First-principles data

reaction Ni(iPr-amd)2* + H* → Ni(iPr-amd)* + HiPr-amd* on Ni-terminated δ-Ni2Si(100) (axes b < a < c), HiPr-amd: N,N'-diisopropylacetamidine, iPr-amd: N,N'-diisopropylacetamidinate
functional: harmonic transition-state theory on r²SCAN+rVV10//rev-vdW-DF2
remark: the same calculation in rev-vdW-DF2 missed its lab check on barriers; only an estimate, as no saddle converged
log10 of the forward rate constant in s⁻¹ at 200 °C, per site at unit coverages: -0.6
log10 of the forward rate constant in s⁻¹ at 300 °C, per site at unit coverages: 1.9
log10 of the forward rate constant in s⁻¹ at 400 °C, per site at unit coverages: 3.7
base-10 logarithm of the per-site reverse rate constant in s⁻¹ at 300 °C and unit coverages: -13.2

step Zn(C2H5)(ad) + H(ad) → C2H6(ad) + Zn(ad) on the W (110) facet
functional: harmonic transition-state theory on r²SCAN+rVV10//rev-vdW-DF2
remark: the same calculation in rev-vdW-DF2 missed its lab check on barriers; a lower path, on which other bonds change too, may exist
log10 of the forward rate constant in s⁻¹ at 200 °C, per site at unit coverages: -3.2
log10 of the forward rate constant in s⁻¹ at 300 °C, per site at unit coverages: -0.4
log10 of the forward rate constant in s⁻¹ at 400 °C, per site at unit coverages: 1.6
base-10 logarithm of the per-site reverse rate constant in s⁻¹ at 300 °C and unit coverages: 1.9